First-principles data

Crystal & Space group & System & Theory & Remark & Spin density integrated over the atom's Voronoi cell [electrons] \\
\hline
4H-SiC & P63mc & Ni on Si's site, 4H polytype, charge -2, spin 1, on the hexagonal site of Si, about C3v symmetry, nucleus: Ni with 4 C at 2.01 to 2.03 Å, part of the defect and with the most spin & r²SCAN on HSE06 geometries & - & 1.372 \\
Si & - & nearest-neighbor Zn$_\text{Si}$–V$_\text{Si}$ pair, charge -1, spin 1/2, about Cs symmetry, nucleus: Si with 3 Si at 2.35 to 2.39 Å and 1 Zn at 2.73 Å, 5.51 Å from the atom with the most spin & PBEsol on HSE06 geometries & - & 0.121 \\
monoclinic HfO$_2$ & - & nearest-neighbor V$_\text{O}$–V$_\text{O}$ pair, charge -1, spin 1/2, on the O site with 4 Hf at a mean 2.20 Å and the O site with 4 Hf at a mean 2.20 Å, about Ci symmetry, nucleus: Hf with 5 O at 2.05 to 2.25 Å, with the most spin, mean of 2 alike & r²SCAN on HSE06 geometries & - & 0.269 \\
α-quartz SiO$_2$ & P3$_2$21 & nearest-neighbor Ga$_\text{Si}$–P$_\text{Si}$ pair, charge -1, spin 1/2, about C1 symmetry, nucleus: Si with 4 O at 1.61 to 1.62 Å, 3.03 Å from the atom with the most spin & PBEsol on HSE06 geometries & this charge is never the stable one & 0.006 \\
β-Si$_3$N$_4$ & - & Mn$_\text{Si}$ center, charge -2, spin 5/2, about Cs symmetry, nucleus: Si with 4 N at 1.64 to 1.75 Å, 3.1 Å from the atom with the most spin & PBEsol on HSE06 geometries & - & 0.018 \\